Computed values

[PBEsol on HSE06 geometries] monoclinic ZrO2 [#14], N_i, charge +2, spin 1/2, about C1 symmetry, nucleus: O with 1 N at 1.36 Å and 3 Zr at 2.26 to 2.44 Å, 1.36 Å from the atom with the most spin: isotropic ¹⁷O hyperfine coupling a = -6.49 MHz, axial ¹⁷O hyperfine coupling b (A∥ = a + 2b) = -22.7 MHz, quadrupole coupling eQVzz/h of ¹⁷O = -11.0 MHz, net spin on the atom (in its Voronoi cell) = 0.128 electrons
[r2SCAN on HSE06 geometries] quartz (SiO2) [#154], P_Si–F_O complex, charge -1, spin 1/2, about C1 symmetry, nucleus: O with 2 Si at 1.59 to 1.71 Å, 2.98 Å from the atom with the most spin (remark: this charge is never the stable one; in a test radical the isotropic part was over 25% off the all-electron value): isotropic ¹⁷O hyperfine coupling a = -58.9 MHz, axial ¹⁷O hyperfine coupling b (A∥ = a + 2b) = -3.16 MHz